Calculated properties

GaAlNAs in P3m1, neutral N vacancy (next to 4 Al), 32-atom cell / PBEsol / mean outward shift of the defect site's first shell of neighbours -0.041 Å / largest shift of a host atom 0.599 Å
(110) FeNi$_{2}$Zn surface in Pmmm, 4.1 Å thin film / PBE (remark: doubtful: it includes the strain energy of another functional's geometry) / surface energy 1.94 J/m²